DFT results

N2H4 on (CH3)3CN/Mo(110) at a precoverage of 2.9 (CH3)3CN/nm², lateral cell area: 1.75 nm² by r2SCAN+rVV10//rev-vdW-DF2 (remark: the same calculation in rev-vdW-DF2 missed its lab check on clean surfaces; the clean surface's cell may differ in width) -> E_ads − E_ads(clean surface), positive if weaker 0.73 eV
NO on EtCp-precovered Ru(0001) (1.9 EtCp/nm²), lateral cell area: 1.59 nm² by optB88-vdW//rev-vdW-DF2 (remark: the same calculation in rev-vdW-DF2 missed its lab check on clean surfaces; the clean surface's cell may differ in width) -> E_ads − E_ads(clean surface), positive if weaker -0.18 eV